Simulation summary

When zinc-blende SiGe in F-43m is calculated with PET-MAD-S 1.6 (machine-learned potential), the energy relative to the I-4m2 phase is -430.1 meV per atom.